- cubic Mo1 Ta2 W1 (Fm$\bar{3}$m, No. 225): DFT-r2SCAN phonon-limited resistivity at 300 K along the best direction in r2SCAN 6.27 μΩ cm, ratio of the highest to the lowest resistivity by direction in r2SCAN 1, phonon-limited resistivity at 77 K by Ziman's formula in r2SCAN 0.86 μΩ cm, rise of the phonon-limited resistivity with temperature at 300 K in r2SCAN 0.368 % per K, Drude lifetime of the electrons at 300 K in r2SCAN 12.3 fs, plasma energy in r2SCAN 7.96 eV
- cubic Ga1 Ni1 Si1 (F$\bar{4}$3m, No. 216): DFT-r2SCAN phonon-limited resistivity at 300 K along the best direction in r2SCAN 7.39 μΩ cm, ratio of the highest to the lowest resistivity by direction in r2SCAN 1, phonon-limited resistivity at 77 K by Ziman's formula in r2SCAN 0.91 μΩ cm, rise of the phonon-limited resistivity with temperature at 300 K in r2SCAN 0.38 % per K, Drude lifetime of the electrons at 300 K in r2SCAN 11.1 fs, plasma energy in r2SCAN 7.73 eV
- tetragonal Ag1 Mg1 Pd1 (P4mm, No. 99): DFT-r2SCAN phonon-limited resistivity at 300 K along the best direction in r2SCAN 3.43 μΩ cm, ratio of the highest to the lowest resistivity by direction in r2SCAN 1.34, phonon-limited resistivity at 77 K by Ziman's formula in r2SCAN 0.76 μΩ cm, rise of the phonon-limited resistivity with temperature at 300 K in r2SCAN 0.36 % per K, Drude lifetime of the electrons at 300 K 26.3 fs, plasma energy in r2SCAN 6.72 eV
- orthorhombic Al1 Be2 Cu2 Y1 (Cmmm, No. 65): DFT-r2SCAN phonon-limited resistivity at 300 K along the best direction in r2SCAN 13.07 μΩ cm, ratio of the highest to the lowest resistivity by direction in r2SCAN 1.21, phonon-limited resistivity at 77 K by Ziman's formula in r2SCAN 1.78 μΩ cm, rise of the phonon-limited resistivity with temperature at 300 K in r2SCAN 0.398 % per K, Drude lifetime of the electrons at 300 K in r2SCAN 11.2 fs, plasma energy in r2SCAN 5.61 eV
- hexagonal Al5 W1 (P6$_3$22, No. 182): DFT-r2SCAN phonon-limited resistivity at 300 K along the best direction in r2SCAN 9.69 μΩ cm
- MgNi2P2 (I4/mmm): DFT-r2SCAN phonon-limited resistivity at 300 K along the best direction in r2SCAN 11.60 μΩ cm, ratio of the highest to the lowest resistivity by direction in r2SCAN 1.84, phonon-limited resistivity at 77 K by Ziman's formula in r2SCAN 2.36 μΩ cm, rise of the phonon-limited resistivity with temperature at 300 K in r2SCAN 0.379 % per K, Drude lifetime of the electrons at 300 K in r2SCAN 11.4 fs, plasma energy in r2SCAN 5.07 eV
- Th2SbTe (Fm-3m): DFT-r2SCAN phonon-limited resistivity at 300 K along the best direction in r2SCAN 22.87 μΩ cm, ratio of the highest to the lowest resistivity by direction in r2SCAN 1, phonon-limited resistivity at 77 K by Ziman's formula in r2SCAN 4.80 μΩ cm, rise of the phonon-limited resistivity with temperature at 300 K in r2SCAN 0.343 % per K, Drude lifetime of the electrons at 300 K in r2SCAN 12.4 fs, plasma energy in r2SCAN 4.15 eV
- cubic In1 Rh2 Y1 (Fm$\bar{3}$m, No. 225): DFT-r2SCAN phonon-limited resistivity at 300 K along the best direction in r2SCAN 16.02 μΩ cm, ratio of the highest to the lowest resistivity by direction in r2SCAN 1, phonon-limited resistivity at 77 K by Ziman's formula in r2SCAN 2.73 μΩ cm, rise of the phonon-limited resistivity with temperature at 300 K in r2SCAN 0.355 % per K, Drude lifetime of the electrons at 300 K 35.5 fs, plasma energy in r2SCAN 2.93 eV